Calculated properties

According to ωB97M-V//r²SCAN+rVV10, the reaction N-SiH2Cl* + NH3 + NH3 → N-SiH2(NH2)* + NH3·HCl (co-reactant's ligand exchange; following N-H* + SiH2Cl2 → N-SiH2Cl* + HCl; the grafted Si is bonded to one NH of the surface) on beta-Si3N4 (0001) surface, 6.0 NH2/nm² + 6.0 NH/nm² (1.50 nm² surface cell) (remark: r2SCAN+rVV10 missed its lab check on barriers) has an activation barrier (largest rise from a minimum to a saddle) of 0.37 eV, a transition-state energy (relative to the separated reactants) of -0.24 eV and a reverse barrier (largest rise from a minimum to a saddle) of 0.23 eV.

According to RPBE//r²SCAN+rVV10, the reaction O-Zr(MeCp)2(OMe)* + NH3 → O-Zr(MeCp)2(NH2)* + MeOH (co-reactant's ligand exchange; following O-H* + Zr(MeCp)2Me(OMe) → O-Zr(MeCp)2(OMe)* + CH4; the grafted Zr is bonded to one O of the surface) on α-cristobalite SiO2(101) with 4.9 single silanols per nm² (1.63 nm² cell) (remark: r2SCAN+rVV10 missed its lab check on barriers) has an activation barrier (from the adsorbed state) of 0.74 eV, a transition-state energy (relative to the separated reactants) of 0.54 eV, a reverse barrier (from an intermediate) of 0.45 eV and an overall barrier (largest rise from any state to a later one, desorption included) of 0.74 eV.

According to r²SCAN+rVV10, the reaction CH2CH(CH3)2* → H* + CH2C(CH3)2(g) (β-hydride elimination; the group's β H atom goes to a surface Ge atom that is two bonds from its site) at the two atoms of one dimer (Ge-CH2CH(CH3)2 and Ge-H) on Ge(001)-(2×1), bare except at the reaction site (2.56 nm² surface cell) (remark: not checked against measurements) has an activation barrier of 1.38 eV, a reverse barrier (from the adsorbed products) of 0.61 eV and an overall barrier (largest rise from any state to a later one, desorption included) of 1.79 eV.

According to r²SCAN+rVV10, the etch step (*Si)2(*SiI)SiI → the surface without it + SiI2(g) (SiI2 leaving, with its neighbour's I) on Si(100)-(2×1), with one I on each dimer atom (1.18 nm² cell) (remark: this method missed its lab check on barriers; for the first to leave a perfect terrace; includes the strain of a crowded layer; the saddle may be that of another motion) has an activation barrier of 4.38 eV.